Computed values

Calculations on AsB₂In₂Sb₃ (P4̄m2, tetragonal) with LDA yield a calculated band-gap energy of 0.00 eV.
Calculations on chalcopyrite CuAlSe2 (I-42d) (-1% biaxial strain in the (100) plane) with ωB97X yield a calculated band-gap energy of 6.82 eV. Experiment gives unstrained CuAlSe2 (chalcopyrite, I-42d) a band gap of 2.7 eV (direct).